Calculated properties

Calculations on N at the Σ17 (410)[001] symmetric tilt grain boundary in fcc Cu (one solute atom per 0.79 nm²) with DFT-r2SCAN (remark: only its sign was checked against measurements) yield an effect of solute on work of separation, per solute atom, Rice-Wang (positive = cohesion-enhancing, negative = embrittling), ground-state solute site on either fracture surface of -0.45 eV and a W_sep(segregated) − W_sep(clean), solute at the lowest-energy site on either fracture surface of -0.09 J/m^2.
Calculations on Pt at the Σ13 (510)[001] symmetric tilt grain boundary in bcc Mo (one solute atom per 0.76 nm²) with RPBE (remark: only its sign in r2SCAN was checked against measurements) yield an effect of solute on work of separation, per solute atom, Rice-Wang (positive = cohesion-enhancing, negative = embrittling), ground-state solute site on either fracture surface of -0.99 eV.